First-principles data

According to DFT-r2SCAN, orthorhombic La2HfSe5 (Pnma) has a field gradient Vzz (La) of 6.00 ×10²¹ V/m², a field gradient's asymmetry (La) of 0.36, a quadrupole coupling size (La) of 29.9 MHz, a highest NQR line (La) of 6.31 MHz, a field gradient Vzz (Hf) of 12.7 ×10²¹ V/m² and a field gradient's asymmetry (Hf) of 0.76.
According to r²SCAN+U, orthorhombic GdFeGeO5 (Pbam) has a field gradient Vzz (Gd) of 12.5 ×10²¹ V/m², a field gradient's asymmetry (Gd) of 0.81, a quadrupole coupling size (Gd) of 383 MHz, a highest NQR line (Gd) of 211 MHz, a field gradient Vzz (Fe) of 2.72 ×10²¹ V/m² and a field gradient's asymmetry (Fe) of 0.12.
According to r²SCAN+rVV10, monoclinic Ba2ZrTe4 (P2_1/m) has a field gradient Vzz (Zr) of 3.98 ×10²¹ V/m², a field gradient's asymmetry (Zr) of 0.19, a quadrupole coupling size (Zr) of 16.9 MHz and a highest NQR line (Zr) of 5.04 MHz.
At the r²SCAN+rVV10 level, orthorhombic Cs2HfBi2 (Ibam) shows a field gradient Vzz (Cs) of -3.28 ×10²¹ V/m², a field gradient's asymmetry (Cs) of 0.53, a quadrupole coupling size (Cs) of 0.272 MHz, a highest NQR line (Cs) of 0.057 MHz, a field gradient Vzz (Hf) of -12.4 ×10²¹ V/m² and a field gradient's asymmetry (Hf) of 0.06.
At the DFT-r2SCAN level, tetragonal CaY2Ag2 (P4/mbm) shows a field gradient Vzz (Ca) of 3.38 ×10²¹ V/m², a field gradient's asymmetry (Ca) of 0.00, a quadrupole coupling size (Ca) of 3.33 MHz, a highest NQR line (Ca) of 0.714 MHz, a field gradient Vzz (Y) of 3.83 ×10²¹ V/m² and a field gradient's asymmetry (Y) of 0.27.
At the DFT-r2SCAN level, tetragonal MgHf2Ti (P4/mmm) shows a field gradient Vzz (Mg) of -1.71 ×10²¹ V/m², a field gradient's asymmetry (Mg) of 0.00, a quadrupole coupling size (Mg) of 8.24 MHz, a highest NQR line (Mg) of 2.47 MHz, a field gradient Vzz (Hf) of -3.19 ×10²¹ V/m² and a field gradient's asymmetry (Hf) of 0.00.
According to r²SCAN+rVV10, orthorhombic Fr3PaS4 (Cmmm) has a field gradient Vzz (Pa) of -34.3 ×10²¹ V/m² and a field gradient's asymmetry (Pa) of 0.95.
According to DFT-r2SCAN, rhombohedral LaY2Cu2Ga2 (R-3m) has a field gradient Vzz (La) of -5.00 ×10²¹ V/m², a field gradient's asymmetry (La) of 0.00, a quadrupole coupling size (La) of 24.9 MHz, a highest NQR line (La) of 5.34 MHz, a field gradient Vzz (Y) of 5.84 ×10²¹ V/m² and a field gradient's asymmetry (Y) of 0.00.
According to DFT-r2SCAN, Mg8Pd2Si (C2/m) has a field gradient Vzz (Si) of -1.49 ×10²¹ V/m² and a field gradient's asymmetry (Si) of 0.21.
At the DFT-r2SCAN level, MnCo3Pt12 (P4/mmm) shows a field gradient Vzz (Mn) of -0.19 ×10²¹ V/m², a field gradient's asymmetry (Mn) of 0.00, a quadrupole coupling size (Mn) of 1.51 MHz and a highest NQR line (Mn) of 0.452 MHz.
According to DFT-r2SCAN, rhombohedral Cs2Pb(TeO3)2 (R-3m) has a field gradient Vzz (Cs) of -2.08 ×10²¹ V/m², a field gradient's asymmetry (Cs) of 0.00, a quadrupole coupling size (Cs) of 0.172 MHz, a highest NQR line (Cs) of 0.037 MHz, a field gradient Vzz (Pb) of -1.27 ×10²¹ V/m² and a field gradient's asymmetry (Pb) of 0.00.
According to DFT-r2SCAN, CoAuS2 (R-3m) has a field gradient Vzz (Co) of 3.87 ×10²¹ V/m², a field gradient's asymmetry (Co) of 0.00, a quadrupole coupling size (Co) of 39.3 MHz, a highest NQR line (Co) of 8.42 MHz, a field gradient Vzz (S) of 4.50 ×10²¹ V/m² and a field gradient's asymmetry (S) of 0.00.